## amorphous InGaZnO4, O atom (bonded to 1 In, 1 Ga and 1 Zn; to 1 In, 2 Ga and 1 Zn without the defect; 3.22 Å from the defect) at interstitial H (charge -1; as a hydroxyl; nearest metals Zn at 2.2 Å, Zn at 2.3 Å, Ga at 2.4 Å, In at 2.7 Å and In at 3.0 Å)
LAK on r2SCAN geometries results
remark: such values missed their lab check; a learned potential made the glass; it may ionize in a larger cell; metals trap two of the electrons, and in HSE06 such forms are almost never as stable as charge +1; includes a lasting rearrangement of the glass
¹⁷O quadrupolar coupling constant C_Q: -3.83 MHz